| compound | system | functional | remark | E_a,app (from the gas-phase reactant) [eV] |
|---|---|---|---|---|
| reaction N2H4* → 2 NH2* on Ru(0001) precovered with 1.9 chd per nm² | 1.59 nm² cell, chd: 1,3-cyclohexadiene | RPBE//rev-vdW-DF2 | any barrier to entering the layer is left out | 0.05 |
| surface reaction MoO2Br2_ads → MoO2Br_ads + Br_ads on Mo(321) with 12.6 × 10¹⁴ cm⁻² of preadsorbed NH | in-plane cell area 1.11 nm² | optB88-vdW//rev-vdW-DF2 | the same calculation in rev-vdW-DF2 missed its lab check on clean surfaces' barriers | -3.58 |